Crystal & Symmetry & System & Functional & Result \\
\hline
monoclinic ZrO2 & P21/c & Rh on Zr's site, charge +1, spin 1, about C1 symmetry, nucleus: O with 1 Rh at 2.14 Å and 3 Zr at 2.17 to 2.45 Å, 2.14 Å from the atom with the most spin & HSE & isotropic ¹⁷O hyperfine constant A_iso -2.40 MHz; uniaxial hyperfine constant b of the oxygen-17 nucleus (A∥ = a + 2b) -3.35 MHz; ¹⁷O NQCC -4.56 MHz; η_Q 0.03; spin density integrated over the atom's Voronoi cell 0.029 electrons; site-projected net spin of s character (PAW sphere) 0.001 electrons \\
cubic Y2O3 & - & N_O-Ca_Y pair, charge +2, spin 1, on the Y site with 6 O at a mean 2.28 Å, about C1 symmetry, nucleus: O with 1 N at 1.26 Å, 1 Ca at 2.39 Å and 2 Y at 2.62 to 2.63 Å, 1.26 Å from the atom with the most spin & DD-PBE0 on HSE06 geometries & isotropic ¹⁷O hyperfine constant A_iso -25.0 MHz; uniaxial hyperfine constant b of the oxygen-17 nucleus (A∥ = a + 2b) 24.5 MHz; ¹⁷O NQCC -7.98 MHz; spin density integrated over the atom's Voronoi cell 0.537 electrons \\